Simulation summary

[GGA-PBEsol] NiAs-type BaO (P63/mmc), at 4 GPa: volume per atom = 19.3 Å³/atom